DFT results

When CuIr2Sc4 [No. 166] is calculated with PBEsol, the atomic volume is 18 Å3/atom.